τ-Sc2Ni21B6, (111) slab, slab: large
functional: DFT-r2SCAN
E_ads of CH3 (r2SCAN): 0.06 eV

double perovskite Y2CoMnO6, (11-3) slab
functional: DFT-r2SCAN
E_ads of CH3 (r2SCAN): -0.29 eV